DFT results

r2SCAN+rVV10 run on orthorhombic Pb₂SnGeTe₄ in Cmmm, No. 65 finished: calculated band gap = 0.44 eV
r2SCAN run on monoclinic Ca₃SbH(BH₄)₂ in P2₁, No. 4, gap: HSE06, wavelength: 589, thickness: 500 finished: calculated Kane parameter Ep for the transition across the lowest direct bandgap = 0.53 eV